Compound; Space group; System; Functional; Remark; Result
gaseous SnMe3(NC4H8); -; name: trimethyl(pyrrolidino)tin; binary-encounter-Bethe (BEB) theory on Hartree-Fock orbitals with an ωB97M-V threshold; not checked against measurements; "σ_max (total electron-impact ionization) 25.1 Å²; electron kinetic energy at the ionisation cross-section peak (E_peak) 72 eV"
bare Cu(111); -; inhibitor layer of trichloro(propyl)silane (bound by Si(nPr)Cl3 → SiC3H7Cl2* + Cl*), 1.48 nm² cell; optB88-vdW//r2SCAN+rVV10; r2SCAN+rVV10 missed its lab check on layers' densities and losses; areal density at saturation (limit: no sites left, or further molecules bound more than 0.5 eV less strongly than the first) 2.0 molecules per nm²
dicobalt hexacarbonyl tert-butylacetylene adsorbed on dried amorphous SiO2, with strained, exposed Si and 1.4 free OH per nm²; -; molecular adsorbate, areal density 0.69 nm⁻²; RPBE-D3//r2SCAN+rVV10; "the same calculation in r2SCAN+rVV10 missed its lab check; one small patch, and a learned potential made the glass; the surface is metastable, as it has a lower form"; E_ads (negative for stable adsorption) -0.68 eV
gas-phase reaction WOF4(NHMe2) → WOF4 + HNMe2; -; -; ωB97M(2)//PBE0-D3(BJ); this method missed its lab check; bond-breaking enthalpy at 298 K 125.7 kJ/mol
clean RuAl(110); -; "surface Ru atom (bonded to 6 Al and 4 Ru, and to W of the adsorbate; 0.1 Å above the adsorbate-free surface's top heavy atom) beside reacted WF6 (split into F4W (on Al and Ru) and 2 × F (on Al and Ru)), 1.00 nm⁻² coverage"; r2SCAN ΔSCF on r2SCAN+rVV10 geometries; "its lab check passed, but had no case like this; other products may be lower"; "Ru 3d5/2 CLS relative to the substrate component 0.83 eV; initial-state Ru 3d5/2 chemical shift referenced to the substrate signal 0.64 eV; final-state contribution to the Ru 3d5/2 core-level shift relative to the substrate peak 0.19 eV"
gaseous Zn(SiCl3)(C2H5); -; -; ωB97X-D3(BJ); -; permanent dipole moment 2.83 D
Cu2O (cuprous oxide); Pn-3m, No. 224; aluminum at the copper position, Δμi = 0 for all elements, relative to the elemental phases; hybrid DFT (HSE06); not checked against measurements; "midgap formation energy -0.48 eV; ground-state defect charge for EF − EV = Eg/2 1 e; E_f(q = +2, EF = E_VBM) -1.73 eV; E_f(q = +1, EF = E_VBM) -1.50 eV; E_f(q = 0, EF = E_VBM) -0.33 eV"
a-InGaZnO4 at a low density of 4.75 g/cm³; -; O atom (bonded to 3 In and 1 Zn at 1.93 to 2.33 Å), non-defective cell, melt-quench realization 5; DFT (r2SCAN); "such values missed their lab check; a learned potential made the glass"; "¹⁷O quadrupole coupling C_Q (eQV_zz/h) 1.27 MHz; electric-field-gradient (EFG) asymmetry η 0.66"